Simulation summary

According to PBE+D3(BJ), trigonal NbWSSe3 (space group P3m1, #156) has an E_form of -0.77 eV per atom.